{"formula": "H at the Σ3 (111) symmetric tilt boundary about [1-10] in bcc W", "case": "interstitial, 1.44 solute atoms per nm²", "xc": "r²SCAN", "shortest hydrogen-tungsten distance [Å]": 2.00, "Bader charge on the hydrogen solute [e]": -0.44, "normal expansion relative to the clean grain boundary [Å]": 0.02}